Calculated properties

antiperovskite AgMn3N by r2SCAN+rVV10 (remark: not the ground state) => formation energy -0.38 eV per atom
AgRuO3 in Pmmm by r2SCAN+rVV10 => formation energy -0.82 eV per atom
ZrCu2Ga in P4/mmm by optB86b-vdW => formation energy -0.19 eV per atom
Al3Ir2Mg in P4/mmm by MACE-MPA-0 (machine-learned potential) => formation energy -0.62 eV per atom
VZrSe3Te in P3m1 by LDA => formation energy -0.90 eV per atom
Hf2TiS3Se3 in R3 by TPSS (remark: doubtful: it includes the strain energy of another functional's geometry) => formation energy -1.40 eV per atom
SrCO3 in R3m by HSE => formation energy -2.36 eV per atom; vs lab value: SrCO3 (Pnma): formation enthalpy -1220.1 kJ/mol (298 K)
Zn5CaS4Te2 in P3m1 by GGA-PBEsol => formation energy -0.72 eV per atom
Na3N in Pm-3m by SCAN (remark: doubtful: it includes the strain energy of another functional's geometry) => formation energy 0.20 eV per atom
ordered TaWSe3Te0.5S0.5 in Cm by r2SCAN+rVV10 (remark: doubtful: it includes the strain energy of another functional's geometry) => formation energy -0.73 eV per atom
AuLaTe2 in C2/m by LDA => formation energy -0.85 eV per atom
ordered Ta4Al0.5Ga0.5Ge in P422 by MS-B86bl => formation energy -0.28 eV per atom
CaAgSi3 in I4mm by HSE (remark: doubtful: it includes the strain energy of another functional's geometry) => formation energy -0.10 eV per atom
Ta2TiSi6 in C222 by LDA (remark: doubtful: it includes the strain energy of another functional's geometry) => formation energy -0.62 eV per atom
MoTaCN in Pmn21 by optB88-vdW (remark: doubtful: it includes the strain energy of another functional's geometry) => formation energy -0.58 eV per atom
VTi2ZrN4 in R3m by SOGGA (remark: doubtful: it includes the strain energy of another functional's geometry) => formation energy -1.71 eV per atom
Lu2TeS in R-3m by r2SCAN+rVV10+SOC => formation energy -1.75 eV per atom
TiNbIn2 in P4/mmm by r2SCAN-L (remark: doubtful: it includes the strain energy of another functional's geometry) => formation energy -0.10 eV per atom
Hg3Sb2Cl2 in P-1 by LDA => formation energy -0.32 eV per atom
TaZr2C3 in Immm by GGA-PBEsol => formation energy -0.89 eV per atom
Sc3WRu4 in P4/mmm by GGA-PBEsol => formation energy -0.41 eV per atom
GaAu2CdBa in I-4m2 by HSE => formation energy -0.51 eV per atom
ZnCd5Se2S2Te2 in Cm by r²SCAN => formation energy -0.71 eV per atom
ZrVCN in P4/nmm by HSE (remark: doubtful: it includes the strain energy of another functional's geometry) => formation energy -1.11 eV per atom
RuNbZrC in P63mc by r2SCAN+SOC => formation energy -0.50 eV per atom
Ti2Ni2BaO7 in I4/mmm by HSE (remark: not the ground state) => formation energy -2.60 eV per atom
Ni2IrRuSi8 in P4/mmm by BLYP => formation energy -0.19 eV per atom
TiAs2O6Br2 in P-3 by HSE06+D3(BJ) => formation energy -1.52 eV per atom
AlAgGeS4 in I-4 by r²SCAN => formation energy -0.71 eV per atom
GaY4As5 in Imm2 by HSE (remark: doubtful: it includes the strain energy of another functional's geometry) => formation energy -1.03 eV per atom
ordered SrCaMgSb1.5As0.5 in Cm by r²SCAN => formation energy -1.16 eV per atom
Ag2NiRu in Fm-3m by LDA (remark: doubtful: it includes the strain energy of another functional's geometry) => formation energy 0.67 eV per atom